rev-vdW-DF2//r²SCAN+rVV10 gives the reaction Hf* + 4 F* + 3 Sn(acac)2(g) → HfF(acac)3(g) + 3 SnF(acac)(g) at the added Hf atom (originally bonded to 6 F) on HfF4(100) with a single HfF4 unit added (surface unit cell of 1.52 nm²) (remark: r2SCAN+rVV10 missed its lab check on which materials etch) an overall reaction energy per atom removed of 0.61 eV.